Computed values

Compound & Symmetry & Theory & Energy of formation [eV/atom] \\
\hline
KEuPS$_4$ & P2$_1$/m, no. 11 & r²SCAN+rVV10 & -1.4 \\
TlCuZrSe$_2$S & Cmcm, no. 63 & r2SCAN & -1.1 \\
RbSnSbI6 & P312 & r²SCAN+rVV10 & -0.7 \\
C14H10FNOS & P-1 & r²SCAN+rVV10 & -0.1 \\
AlV$_2$Se$_4$ & Fd-3m, no. 227 & r2SCAN & -1.0 \\
BaCa$_2$In$_6$O$_{12}$ & P-6, no. 174 & r2SCAN & -2.2 \\
Sr$_3$Au$_4$As$_2$ & C2/m, no. 12 & r²SCAN+rVV10 & -0.9 \\
Au$_3$GaAl$_2$ & P2$_1$/m, no. 11 & r2SCAN & -0.3 \\
Ca$_2$SiS$_8$O$_{28}$ & P2$_1$/c, no. 14 & r2SCAN & -1.7 \\
BaNiAl9 & P63/mmc & r2SCAN & -0.3 \\
TiZnGaAl & Pmmm & r2SCAN & -0.4 \\
CrPd$_5$Bi & P4/mmm, no. 123 & r2SCAN & -0.2 \\
Ti$_2$CO & R3m, no. 160 & r2SCAN & -1.9 \\
C$_{13}$H$_{16}$ClN$_5$O$_3$PtS & P-1, no. 2 & r²SCAN+rVV10 & -0.1 \\
Rb$_6$O$_2$BrCl & Cmmm, no. 65 & r²SCAN+rVV10 & -1.5 \\
C$_5$H$_3$NOS & P2$_1$/c, no. 14 & r²SCAN+rVV10 & 0.0 \\
Ag$_2$Zr(PO$_4$)$_2$ & P-3, no. 147 & r2SCAN & -2.2 \\
Li$_2$PtF$_6$ & P4$_2$/mnm, no. 136 & r2SCAN & -2.4 \\
SrMg$_2$Cu$_2$Sn$_2$ & R-3m, no. 166 & r2SCAN & -0.3 \\
HfTiCN & R3m & r2SCAN & -1.5 \\
Mg5Pd4Ag & P4/mmm & r2SCAN & -0.6 \\
SrCa$_2$YTe$_4$ & P2/m, no. 10 & r²SCAN+rVV10 & -1.8 \\
KAuBr$_2$ & R-3m, no. 166 & r²SCAN+rVV10 & -0.9 \\
HgInUBr6 & P-31c & r²SCAN+U & -1.1 \\
Na2LiIrH6 & P-3m1 & r2SCAN & -0.5 \\
MgPtZn & Amm2, no. 38 & r2SCAN & -0.6 \\
CaPtP & P2$_1$3, no. 198 & r2SCAN & -1.2 \\
Ca3AlAs3 & Cmce & r²SCAN+rVV10 & -1.2 \\
TmFe₅P₃ (thulium iron phosphide) & No. 62 & r2SCAN & -0.6 \\
CaLaAuGa & F-43m, no. 216 & r2SCAN & -0.7 \\
RbNiScCl6 & P312 & r²SCAN+U+rVV10 & -1.9 \\
VCrRu & Amm2, no. 38 & r2SCAN & -0.2 \\